First-principles data

DFT-LDA gives the (10-10) surface of Ca2Pd3Sb (space group P63/mmc) (4.8 Å film) a density of states within about 0.2 eV of the Fermi level of 0.614 states/eV per atom.

r2SCAN+SOC gives neutral V_Mo (next to 4 Nb and 4 Ta) in orthorhombic Mo4Nb3Ta (space group Pmmm) (32-atom supercell) a density of states within about 0.4 eV of the Fermi level of 0.765 states/eV per atom.